Computed values

## In grain boundary diffusion along the Σ9 (221)[1-10] symmetric tilt boundary in fcc Cu
DFT (PBEsol) results
remark: the same calculation in r2SCAN missed its lab check
diffusion activation energy along [1-10], including any defect formation: 0.87 eV